First-principles data

We ran r²SCAN ΔSCF on a Zn vacancy next to an In dopant on a Zn site in sphalerite zinc(II) selenide (charge -1, atom: Se with 3 Zn at 2.38 to 2.39 Å, 2.3 Å from the defect) (remark: such values missed their lab check, which had only other elements) and found that its core-level Se 3d binding-energy shift (relative to the perfect crystal) is -1.09 eV, its initial-state part of the Se 3d shift (relative to the perfect crystal) is -1.11 eV and its final-state (screening) part of the Se 3d shift (relative to the perfect crystal) is 0.02 eV.
We ran HSE06 ΔSCF on r²SCAN geometries on a Se dopant on an O site in β-gallium(III) oxide (charge +2, on the O site with 3 Ga at 1.84 to 1.94 Å, atom: Se with 1 O at 1.86 Å and 3 Ga at 2.35 to 2.68 Å, part of the defect) (remark: such values missed their lab check, which had only other elements) and found that its core-level Se 3d binding-energy shift (relative to Se on O's site at charge 0) is 2.74 eV.